Compound & Space group & System & Method & Remark & Result \\
\hline
AgLiN2Pb & P-4m2, tetragonal & - & r2SCAN+SOC & doubtful: the gap is so narrow that the bands may be crossed or inverted & computed smallest direct gap 0.055 eV \\
2H-YCuO2 & P63/mmc & +2.4% biaxial strain in the (10-10) plane & PET-OMAD-S+D3(BJ) (machine-learned potential) & - & energy relative to the unstrained structure 13.85 meV per atom; mean in-plane normal stress in the tension-positive convention 5.993 GPa \\
Cu2Ni7 & P-62m, hexagonal & - & EAM (force field) & - & atomic volume 11 A^3/atom \\
AlLuPd & Pnma, orthorhombic & - & PBEsol & - & crystallographic density D_x 9.230 g cm⁻³; average nearest-neighbor distance 2.640 Å; unit-cell parameter a 6.661 Å; cell parameter along the b axis 4.351 Å; lattice parameter c 7.656 Å; average distance from the Lu site to its 11 nearest neighbors 3.054 Å \\
HfW3C2N2 & C2/m & - & HISS & - & atomic volume 11 A^3/atom \\
BNi6Sc2 & Fm-3m, cubic & +1.6% uniaxial strain along [110] & r²SCAN & - & atomic volume 12 A^3/atom \\
Hg2Mg3SSe4 & R3m & - & HSEsol & - & computed energy band gap 0.9 eV \\
MnPrRbS4 & P21/c, monoclinic & - & PBE & - & unit-cell parameter a 6.792 Å; cell parameter along the b axis 6.447 Å; lattice parameter c 18.25 Å; ∠(a, c) of the conventional cell 107.0 degrees \\
Fe5Ni4Si3 & Imm2, orthorhombic & Imm2 order with 67% unlike pairs & PBEsol & - & unit-cell parameter a 3.940 Å; cell parameter along the b axis 11.81 Å; lattice parameter c 5.570 Å; crystallographic density D_x 7.665 g cm⁻³; average nearest-neighbor distance 2.396 Å \\
HfPdMnGa & F-43m & - & rMS-RPBEl & - & atomic volume 15 A^3/atom \\
Cu5Ir2 & R-3m, rhombohedral & - & optPBE-vdW & - & formation energy from the elements 0.1 eV atom⁻¹ \\
C10H12N2 & Cc, monoclinic & at 0.5 GPa & r2SCAN+D3(BJ) & without LO-TO splitting & top zone-centre optical mode 3192 1/cm \\